Crystal  Symmetry  Case  Theory  Density of states within about 0.4 eV of the Fermi level [states/eV per atom]
Ca3Au4Sn  R-3m  neutral Ca vacancy (14-fold site), 32-atom cell  r2SCAN  0.339